Calculated properties

Calculations on trimethylaluminium adsorbed on a full inhibitor layer of (dimethylamino)trimethylsilane (bound by SiMe3(NMe2) + H* → SiC3H9* + C2H7N; 2.8 per nm²) on amorphous SiO$_{2}$ surface bearing 4.1 OH groups per nm² (1.45 nm² cell) with r2SCAN+rVV10 (remark: not checked against measurements; one patch of a glass that a learned potential made; the slab has a lower form) yield an adsorption energy for molecular (undissociated) adsorption, negative if favourable of -0.56 eV.

Calculations on tetrakis(dimethylamido)hafnium adsorbed on a full inhibitor layer of acetylacetone (enol) (bound by Hacac → C5H7O2* + ½ H2; 2.5 per nm²), less one molecule per cell, on bare ruthenium(0001) (1.57 nm² cell) with optB88-vdW//r2SCAN+rVV10 (remark: not checked against measurements) yield an adsorption energy for molecular (undissociated) adsorption, negative if favourable of -1.10 eV.

With optB88-vdW//r2SCAN+rVV10, we obtain for imidazole adsorbed on bare W(110) (1.13 nm² cell) (remark: not checked against measurements) an adsorption energy for molecular (undissociated) adsorption, negative if favourable of -2.32 eV.

Calculations on bis(ethylcyclopentadienyl)ruthenium adsorbed on a full inhibitor layer of acetylacetone (enol) (bound by Hacac + NH2* → C5H7O2* + NH3; 3.4 per nm²), less one molecule per cell, on a-Si$_{3}$N$_{4}$ with 4.3 NH$_{2}$/nm² and 4.3 NH/nm² (1.16 nm² cell) with ωB97M-V//r2SCAN+rVV10 (remark: not checked against measurements; one patch of a glass that a learned potential made; the slab has a lower form) yield an adsorption energy for molecular (undissociated) adsorption, negative if favourable of -0.94 eV.